First-principles data

[AM05] Cu3AgBi2O6 (P21/c) (remark: doubtful: it includes the strain energy of another functional's geometry): energy of mixing from Ag2BiO3 and Cu2BiO3 in the Pc structure = -19.50 meV/atom